{"compound": "hydroxylated monoclinic HfO₂ (1̄11) facet with 2.3 terminal OH and 2.3 μ-OH groups per nm²", "system": "surface Hf atom (bonded to 7 O; 1.9 Å below the adsorbate-free surface's top heavy atom) beside reacted F2 (split into 2 × F (on Hf)), surface coverage 0.76 nm⁻²", "method": "PBEsol ΔSCF on r2SCAN+rVV10 geometries", "remark": "its lab check passed, but had no case like this; its calibration, in a metal, may not carry over; other products may be lower; less sure for a transition metal in a compound", "core-level Hf 4f7/2 binding energy (from the vacuum level of the adsorbate-free surface, calibrated to one measured line) [eV]": 21.23}
{"compound": "HfN", "space_group": "Fm3̄m, No. 225", "system": "neutral N monovacancy (V_N), chemical-potential range limited by precipitation of the pure elements or by vacancies forming spontaneously, without other compounds as competing phases", "method": "r2SCAN meta-GGA", "remark": "not checked against measurements", "formation energy (Hf-rich) [eV]": 0.00, "formation energy (N-rich) [eV]": 0.89}